{"formula": "hexagonal In4Te3S", "sg": "P6_3mc", "case": "gap: HSE06, wavelength: 2000, height: 310", "xc": "MPB, on r2SCAN+rVV10 with the gap of HSE06", "least pitch of two waveguides at 2000 nm [nm]": 1542}
{"formula": "tetragonal Mg5SeS4", "sg": "I4/mmm", "case": "gap: own, wavelength: 2000, height: 400", "xc": "MPB, on r2SCAN", "least pitch of two waveguides at 2000 nm [nm]": 2342}